- Σ13(320) Mo grain boundary with S substituted at the tight site: PET-MAD (a learned potential) grain boundary segregation energy per defect -2.11 eV, excess volume 0.391 Å
- (10-15) grain boundary in Ru with C in hole 1 and O in hole 2 and C for its tight atom: PET-MAD (a learned potential) grain boundary segregation energy per defect -1.24 eV, interfacial energy of the grain boundary -0.103 J/m², excess volume 0.675 Å